- H interstitial near the amorphous HfO<sub>2</sub>/amorphous SiO<sub>2</sub> interface, 1.8 Å into the amorphous HfO2 from interface 1, bonded to 1 O at charge +1, bonded to 2 Hf at charge -1: HISS (remark: one site in one model; its depth differs with its charge; the same calculation in HSE06 missed its lab check) E<sub>t</sub> − E<sub>v</sub> (+1/-1), a-HfO<sub>2</sub> 4.56 eV